Simulation summary

At the r²SCAN+rVV10 level, PbBa4TeBr2 [P2/m, #10] shows a resistivity times mean free path along worst axis of 269 ×10⁻¹⁶ Ω m². According to r²SCAN, In3Mg7 [C2/m, #12] has a resistivity times mean free path along worst axis of 12.0 ×10⁻¹⁶ Ω m². According to r²SCAN, Ni2ZnAl [P4/mmm] has a resistivity times mean free path along worst axis of 7.79 ×10⁻¹⁶ Ω m². At the r²SCAN level, Y4As2PS [P2/m, #10] shows a resistivity times mean free path along worst axis of 26.4 ×10⁻¹⁶ Ω m². According to r²SCAN, Ti2As [Pnma, #62] has a resistivity times mean free path along worst axis of 22.1 ×10⁻¹⁶ Ω m². According to r²SCAN, LaSnGe [Cmcm] has a resistivity times mean free path along worst axis of 35.7 ×10⁻¹⁶ Ω m². According to r²SCAN, Rh5Zn [Cmmm] has a resistivity times mean free path along worst axis of 11.1 ×10⁻¹⁶ Ω m² and a spin polarisation of current of 4 %. At the r²SCAN level, Ca3SrBa3 [P6/mmm, #191] shows a resistivity times mean free path along worst axis of 109 ×10⁻¹⁶ Ω m² and a spin polarisation of current of -7 %.